When Mo2Co3Pd3 (#47) is calculated with MACE-MPA-0 (machine-learned potential), the VRH shear modulus G is 108.9 GPa and the polycrystalline Young's modulus (Hill) is 279.7 GPa.
We ran MACE-MPA-0 (machine-learned potential) on CoIrNi2Ge4 (#6) and found that its VRH shear modulus G is 59.13 GPa, its polycrystalline Young's modulus (Hill) is 155.4 GPa, its Poisson's ratio (Voigt–Reuss–Hill average) is 0.314, its polycrystalline longitudinal sound velocity is 4.763 km s⁻¹, its transverse wave speed cT in a polycrystalline solid is 2.479 km s⁻¹ and its elastic Debye temperature θD is 340.9 K.